First-principles data

- t-HfO2 (100) slab in vacuum (P42/nmc, 12 cation layers), indexed with a = 3.6 Å, b = 3.6 Å, c = 5.2 Å, no adsorbates: r²SCAN+rVV10 (remark: not checked against measurements; it may have no barrier to the lower form; only metastable) surface energy per unit area (mean of both faces) 1.9 J m⁻², energy with respect to the bulk monoclinic (P21/c) phase 482.8 meV per cation, energy relative to the most stable structure found for this film 29 meV per cation, abs(E_vac(top face) − E_vac(bottom face)) 0.97 eV
- t-ZrO2 (112) slab in vacuum (P42/nmc, 5 cation layers), Miller indices referred to a 3.6 × 3.6 × 5.2 Å cell, clean surface, symmetry-constrained: r²SCAN+rVV10 (remark: not checked against measurements; keeps its phase only while its symmetry is held) surface energy per unit area (mean of both faces) 2.0 J m⁻², energy with respect to the bulk monoclinic (P21/c) phase 974.3 meV per cation, energy relative to the most stable structure found for this film 53 meV per cation, abs(E_vac(top face) − E_vac(bottom face)) 0.00 eV
- a free-standing (-101) film of 8 cation layers cut from monoclinic (P21/c) Hf0.5Zr0.5O2, Hf and Zr in alternate planes, with 2 × (O replaced by 2 F) on each face per 35 Å² cell: r²SCAN on r²SCAN+rVV10 geometries (remark: not checked against measurements) surface energy per unit area (mean of both faces, relative to the crystal and free HF and H2O at 0 K) -0.6 J m⁻², energy above the monoclinic bulk (space group P21/c), with HF and H2O referenced to the free molecules at 0 K -152.7 meV per cation, reaction energy relative to the bare film per O replaced by 2 F, consuming HF and releasing H2O (negative if favorable) -2.281 eV, abs(E_vac(top face) − E_vac(bottom face)) 0.00 eV